DFT results

DFT-PBEsol predicts that Cr1 Ta2 (I4/mmm, tetragonal) (+0.5% [110] uniaxial strain) has a density of states N(E) averaged over approximately EF ± 0.2 eV of 1.136 states/eV per atom, an average Fermi velocity of 3.919 10⁵ m/s, an E_strained − E_unstrained of 0.039 meV/atom and a stress along the uniaxial loading direction (positive for tension) of 0.410 GPa. HSE06@PBE gives defect chalcopyrite mercury selenogallate (I-4, tetragonal) (+2% [001] uniaxial strain) a calculated smallest direct gap of 1.757 eV. Experiment gives unstrained HgGa2Se4 (thiogallate, I-4) a smallest direct gap of 1.95 eV (300 K, optical). SevenNet-l3i5 (machine-learned potential) gives Ba2AsVN4 (P4mm) (remark: without LO-TO splitting) a top zone-centre optical mode of 760 1/cm. r2SCAN+SOC gives Pt2 Se5 Te1 V1 (P3m1, trigonal) a density of states N(E) averaged over approximately EF ± 0.2 eV of 0.386 states/eV per atom, a maximum local spin moment of 1.794 μB and a largest magnitude of the atomic orbital moment μL of 0.061 μB. DFT-PBEsol gives K4CdCl6 (tetrapotassium cadmium hexachloride) (R-3c, rhombohedral) (-1.5% isotropic strain within the (0001) plane) an E_strained − E_unstrained of 1.766 meV/atom and an average in-plane stress (tensile positive) of -0.575 GPa. DFT-PBEsol predicts that Rb1 Sb1 Te2 (R3m, rhombohedral) has an electron effective mass of 0.13 m0. DFT (LDA) predicts that Cu2ZnTiS2Se2 (Aem2) (remark: doubtful: it includes the strain energy of another functional's geometry) has an enthalpy of formation of -0.66 eV atom⁻¹. r2SCAN+D3(BJ) gives C10H10I2CdN6O2 (P-1, triclinic) (remark: doubtful: it includes the strain energy of another functional's geometry) an enthalpy of formation of -0.28 eV atom⁻¹.